Calculated properties

1. amorphous Ga-Zn oxide (Ga:Zn = 5:1), Ga atom (bonded to 4 O; 3.16 Å from the defect) at interstitial H (charge -1; as a hydroxyl; nearest metals Ga at 2.4 Å, Ga at 2.5 Å, Ga at 2.9 Å, Ga at 3.0 Å and Ga at 3.2 Å): DFT (r2SCAN) (remark: not checked against measurements; a learned potential made the glass; metals trap two of the electrons; includes a lasting rearrangement of the glass; without the cell's charged background, about 0.2 eV higher per unit of positive charge; with the core hole its sign may differ) initial-state Ga 1s core-level shift (CLS) from the mean Ga binding energy in the defect-free film 0.04 eV, defect-induced initial-state shift in the Ga 1s binding energy of the same atom 0.05 eV
2. InAlP2 (P-4m2) with Be on 3.12% of the Al sites (3.4×10²⁰ cm⁻³), ordered alloy, periodic array of neutral dopants, at the undoped r2SCAN lattice, no spin-orbit coupling: LAK on r2SCAN geometries (remark: the same calculation in HSE06 missed its lab check) m*<sub>opt</sub> along c (rigid-band model of the undoped host at the same hole density) 0.749 mₑ, hole optical effective mass perpendicular to c from the rigid bands of the pristine host at equal carrier density 0.591 mₑ
3. bare θ-TaN(0001), ending in Ta, ordered monolayer of the amine C8H19N (R-NH2 → RNH2*, R = octyl): r2SCAN+rVV10 on rev-vdW-DF2 geometries (remark: this kind of calculation missed its lab check) surface density that minimises the energy per adsorbed molecule (3.84, 4.48 and 5.38 compared) 3.84 molecules/nm²
4. atomic Ir adsorbed on Al/Ir-terminated IrAl(110) precovered with 5.9 Al(CH3) per nm², surface cell area 1.02 nm²: RPBE//rev-vdW-DF2 (remark: the same calculation in rev-vdW-DF2 missed its lab check on clean surfaces) formation energy relative to the Ir bulk phase -0.22 eV, adsorption energy difference from the bare surface (positive if weaker) -1.75 eV